Simulation summary

Q: What does HSE06 at r2SCAN's lattice give for a nearest-neighbor P_{Si}–Ti_{Si} pair in 4H-silicon carbide (polytype 4H, defect charge 0, local symmetry C1)?
A: The mean distance from P to 2 C neighbours (for the defect's P) is 1.783 Å.